* PbAt2, freestanding sheet, 2L, θ = 180°, At atop Pb: r²SCAN+rVV10+SOC electron affinity (EA) 4.28 eV